PBEsol predicts that TiWRhAl3 [Amm2] has a volume of 15 Å³/atom. PET-OMat-S (machine-learned potential) gives HfTaNb2N4 [P4mm] a volume of 11 Å³/atom. PET-OMat-S (machine-learned potential) gives LaCuTe [P-6m2] a volume of 25 Å³/atom. LDA predicts that Cs2PdH2 [I4/mmm] has a volume of 24 Å³/atom.